Calculated properties

HSE run on Rb₂PbTe₂ (Ibam, no. 72) finished: computed band gap = 1.9 eV
r2SCAN+D3(BJ) run on C₅H₄F₂OS₂ (C2/c, no. 15), +1% isotropic strain within the (100) plane finished: mean atomic volume = 13 Å^3/atom
r2SCAN+D3(BJ) run on krypton (Fm3̄m, no. 225) finished: computed minimum direct band gap = 8.082 eV [lab value: Kr (solid, Fm-3m): band gap 11.6 eV (single crystal)]
GGA-PBEsol run on Ta₂Mn₂FeAl (Cmcm, no. 63) finished: longitudinal wave speed c_L in a polycrystal = 5.790 km s⁻¹, aggregate shear-wave velocity V_S = 3.175 km s⁻¹, Debye temperature Θ_D from the average sound velocity = 445.2 K